First-principles data

Q: What does a collision-limit estimate on ωB97M-V//PBE0-D3(BJ) give for the gas-phase reaction [GaH2(OiPr)]2 → 2 GaH2(OiPr) (remark: not checked against measurements)?
A: The log10 of the upper limit to the high-pressure-limit rate constant (s⁻¹) at 200 °C is -0.9, the log10 of the upper limit to the high-pressure-limit rate constant (s⁻¹) at 300 °C is 2.8 and the log10 of the upper limit to the high-pressure-limit rate constant (s⁻¹) at 400 °C is 5.4.

Q: What does a collision-limit estimate on r²SCAN-D4//PBE0-D3(BJ) give for the gas-phase reaction WO(OMe)4 → WO(OMe)3 + OMe (remark: not checked against measurements)?
A: The log10 of the upper limit to the high-pressure-limit rate constant (s⁻¹) at 200 °C is -20.7, the log10 of the upper limit to the high-pressure-limit rate constant (s⁻¹) at 300 °C is -13.7 and the log10 of the upper limit to the high-pressure-limit rate constant (s⁻¹) at 400 °C is -8.8.